orthorhombic Sc3Bi2As (Fddd, orthorhombic)
functional: r2SCAN+rVV10
nearest neighbours (Sc–As): 2.77 Å
nearest neighbours (Sc–Bi): 2.91 Å